Computed values

crystal & space group & theory & G0W0 electron lifetime at 2 eV [fs] & G0W0 electron inelastic scattering length at 2 eV [nm] & G0W0 electron inelastic scattering length at 5 eV [nm] & G0W0 hole lifetime at 2 eV [fs] & hot-hole inelastic mean free path λh at 2 eV from one-shot GW [nm] \\
\hline
Ba3MgTl & Cmcm & G₀W₀@r2SCAN & 3.4 & 0.8 & 0.3 & 1.6 & 0.6 \\
1T-IrTe2 & - & G₀W₀@r2SCAN & 14.1 & 7.6 & 2.2 & 3.6 & 1.1 \\